First-principles data

hexagonal Ga2Cu4ZrSc (11-20) (space group P-6m2, hexagonal) (thickness t = 4.2 Å) was studied in BEEF-vdW, where its calculated band gap equals 0.00 eV. Within OFR2, the Br_{Se} defect in hexagonal AlHf4C2Se (space group P-6m2, hexagonal) (1 out of 4) (remark: doubtful: it includes the strain energy of another functional's geometry) is found to have a ΔE_sub of 1.29 eV. P substituting for Se (site 6 of 7) in Sn3GeSSe7 (space group Cm) (1 in 21) was studied in LDA, where its calculated gap between the highest occupied and lowest unoccupied levels equals 0.000 eV. Within HSEsol, monoclinic AuPd3Cr (001) (space group C2/c, monoclinic) (thickness t = 9.0 Å) (remark: not the ground state) is found to have a density of states N(E) averaged over approximately EF ± 0.2 eV of 0.262 states/eV per atom, a spin polarization P close to the Fermi level of 22.97 % and a maximum site-projected spin moment of 3.856 μB. tetragonal Fe2YGe2 (100) (space group I4/mmm, tetragonal) (thickness t = 3.9 Å) was studied in PBEsol, where its mean nearest-neighbour distance equals 2.429 Å, its geometric slab thickness excluding atomic radii equals 2.859 Å and its shortest interatomic contact equals 2.361 Å. Within HSE06, the Si_{In} defect in NaCl-type indium(III) phosphide (1 out of 16) is found to have a ΔE_sub of 0.26 eV. tetragonal Al2GeTe (110) (space group I-42d, tetragonal) (thickness t = 10.5 Å) was studied in PBEsol+D3, where its calculated Eg (direct) equals 0.811 eV. tetragonal TiZrAs (100) (space group I4/mmm, tetragonal) (thickness t = 3.7 Å) was studied in HISS (remark: doubtful: it includes the strain energy of another functional's geometry), where its surface formation energy equals 2.22 J/m². Within PBEsol, tetragonal SnPt4Sc5 (110) (space group P4/mmm, tetragonal) (thickness t = 9.2 Å) is found to have a surface formation energy of 1.14 J/m². The Zn_{Ga} defect in orthorhombic barium gallate (space group Ama2, orthorhombic) (1 out of 12) was studied in PBEsol, where its calculated width of the largest electronic gap close to EF equals 2.881 eV and its calculated gap between the highest occupied and lowest unoccupied levels equals 0.031 eV. fluorite-type Sn2Pt was studied in rev-vdW-DF2, where its density of states N(E) averaged over approximately EF ± 0.4 eV equals 0.361 states/eV per atom. trigonal CoRaO6At (space group P312, trigonal) was studied in Hartree-Fock, where its calculated width of the largest electronic gap close to EF equals 9.899 eV and its calculated gap between the highest occupied and lowest unoccupied levels equals 9.899 eV. Within BEEF-vdW, the neutral V_{Ni} defect (next to 8 Co and 4 Ni) in tetragonal Ni3PdCo3 (space group I4mm, tetragonal) (35-atom cell, μi = μi(pure element)) (remark: doubtful: it includes the strain energy of another functional's geometry) is found to have a defect formation enthalpy ΔHf of 1.49 eV. Co substituting for Ta in β-TaNO (space group P21/c) (1 in 8) was studied in DSH, where its calculated gap between the highest occupied and lowest unoccupied levels equals 1.524 eV. Within PBEsol, the neutral V_{O} defect (site 2 of 2) in tetragonal barium tin oxide (space group P4/mmm, tetragonal) (in-plane strain: -3% biaxial, plane: (001), cell size: 30 atoms, μi = μi(pure element)) is found to have a defect formation enthalpy ΔHf of 4.34 eV. The Sn_{Al} defect (4-fold site) in hexagonal Al5InBa5 (space group P-6m2, hexagonal) (1 out of 15) was studied in MS-B86bl (remark: doubtful: it includes the strain energy of another functional's geometry), where its ΔE_sub equals -0.59 eV.